Computed values

[AuCl3]2- (solvent: water), trigonal planar, singlet | ωB97M-V/SMD//B3LYP-D4 with no outer waters | lowest Au–Cl Wiberg bond index: 0.26 | maximum Au–Cl bond order (Wiberg): 0.27